Computed values

NiSbO2 in C2221, neutral Sb monovacancy (VSb), 32-atom cell, chemical potentials of the pure elements | r2SCAN+rVV10 (remark: doubtful: it includes the strain energy of another functional's geometry) | E_form: 0.4 eV
Cs2LiYI6 in Fm-3m, neutral Y on the Li site (YLi), 40-atom cell, chemical potentials of the pure elements | r2SCAN+D3(BJ) (remark: doubtful: it includes the strain energy of another functional's geometry) | E_form: 1.9 eV
Ga5N2PAs2 in Cm, neutral N monovacancy (VN) (site 1 of 2), 30-atom cell, chemical potentials of the pure elements | HSE06 (remark: doubtful: it includes the strain energy of another functional's geometry) | E_form: 1.2 eV
YScPd2 in Fm-3m, neutral Y on the Sc site (YSc), 32-atom cell, chemical potentials of the pure elements | OFR2 (remark: doubtful: it includes the strain energy of another functional's geometry) | E_form: -0.1 eV
Hf3S4Te2 in P-3m1, neutral interstitial H atom (H_i), 36-atom cell, chemical potentials of the pure elements | LDA (remark: doubtful: it includes the strain energy of another functional's geometry) | E_form: 0.5 eV
Sn2Ge5Si5 in P-4m2, neutral interstitial Cu atom (Cu_i), 48-atom cell, chemical potentials of the pure elements | HSE06 (remark: doubtful: it includes the strain energy of another functional's geometry) | E_form: 1.6 eV
TaRuFeAl in F-43m, neutral Al on the Fe site (AlFe), 32-atom cell, chemical potentials of the pure elements | r2SCAN | E_form: 1.0 eV
NaRaIrH6 in F-43m, neutral Ra monovacancy (VRa), 36-atom cell, chemical potentials of the pure elements | PBEsol | E_form: 8.0 eV